First-principles data

monoclinic Cu2MgV2O8 in P21/c, monoclinic | DFT-r2SCAN | C11 220 GPa | C12 76.4 GPa | C13 67.1 GPa | C22 149 GPa | C23 77.3 GPa | C33 125 GPa
monoclinic Rb2InI3 in C2/m, monoclinic | r2SCAN+rVV10 | In-site V_zz 0.20 ×10²¹ V/m² | quadrupole asymmetry parameter for indium 0.08 | absolute value of eQV_zz/h at the indium nucleus 3.78 MHz | highest In NQR frequency 0.630 MHz